DFT results

Crystal	Symmetry	Case	Method	Remark	Result
Ti3CN2 (100)	C2/m	film thickness 13.5 Å	PBEsol	-	N(E) within ~0.2 eV of EF 0.344 states/eV per atom
CoNiCu	P3m1	(11-20) surface, 4.9 Å film	PBEsol	-	N(E) within ~0.2 eV of EF 1.171 states/eV per atom; spin polarization near EF -69.13 %; largest atomic spin magnetic moment 1.847 Bohr magnetons
Zr4AgCu (100)	C2/m	film thickness 22.7 Å	LDA	-	N(E) within ~0.2 eV of EF 0.958 states/eV per atom
SnPbGe2	R3m	-	PBE+D3(BJ)	-	N(E) within ~0.2 eV of EF 0.126 states/eV per atom
Ti8CN3 (100)	Cmmm	film thickness 7.0 Å	PBEsol	-	N(E) within ~0.2 eV of EF 0.979 states/eV per atom
Ni3Fe	Pmmn	(100) surface, 6.0 Å film	PBEsol	-	N(E) within ~0.2 eV of EF 1.181 states/eV per atom; spin polarization near EF -70.08 %; largest atomic spin magnetic moment 2.874 Bohr magnetons
Zr4C3N	R-3m	(11-20) surface, 5.0 Å film	PBE	-	N(E) within ~0.2 eV of EF 0.495 states/eV per atom
hcp elemental ruthenium (10-10)	-	film thickness 4.6 Å	optB88-vdW	-	N(E) within ~0.2 eV of EF 1.594 states/eV per atom
TaNbC2	P4/mmm	(110) surface, 4.5 Å film	PBE+SOC	-	N(E) within ~0.2 eV of EF 0.406 states/eV per atom
ZrMoCN (11-20)	P3m1	film thickness 9.0 Å	AM05	-	N(E) within ~0.2 eV of EF 0.475 states/eV per atom
TaNb	Pm-3m	-	LDA	-	N(E) within ~0.2 eV of EF 1.451 states/eV per atom; mean magnitude of the group velocity on the Fermi surface 5.434 10⁵ m/s
Cu3Sn	P63/mmc	(0001) surface, 6.3 Å film	LDA	doubtful: the k-mesh, or the interpolation on it, may be too coarse	N(E) within ~0.2 eV of EF 0.392 states/eV per atom
Fe4Ni	-	(001) slab, ~7 Å thick, outermost Fe replaced by Ru	PBEsol	-	N(E) within ~0.2 eV of EF 1.659 states/eV per atom; spin polarization near EF -10.80 %; largest atomic spin magnetic moment 2.498 Bohr magnetons
IrCoGeSi	P21	-	r2SCAN+rVV10	-	N(E) within ~0.2 eV of EF 0.311 states/eV per atom
ZrNiSi2 (100)	Pmn21	film thickness 7.7 Å	LDA	-	N(E) within ~0.2 eV of EF 0.328 states/eV per atom
C11b moly disilicide (110)	-	film thickness 4.6 Å	AM05	-	N(E) within ~0.2 eV of EF 0.833 states/eV per atom